1. Rb3RhH6 in Fm-3m, #225, under 6 GPa pressure: DFT-PBEsol average volume per atom 13.6 A^3/atom
2. Co21NiPt2 in Immm, #71, under 3 GPa pressure: DFT-PBEsol average volume per atom 10.8 A^3/atom
3. LiLaNiSi in F-43m: DFT (r2SCAN) average volume per atom 17.1 A^3/atom
4. MgSn2As2 in R-3m, #166: hybrid DFT (HSE06) average volume per atom 24.1 A^3/atom
5. Sc2WMo in P4mm: BEEF-vdW average volume per atom 19.7 A^3/atom
6. F in I4/mmm, #139: optB88-vdW average volume per atom 10.6 A^3/atom
7. RbCsSc2S4 in P-6m2, #187: TM average volume per atom 24.7 A^3/atom
8. TaMoSi2C4 in P3m1, #156, P3m1-type order, 10% pairs of dissimilar atoms: PET-MAD-S 1.6 (machine-learned potential) average volume per atom 11.9 A^3/atom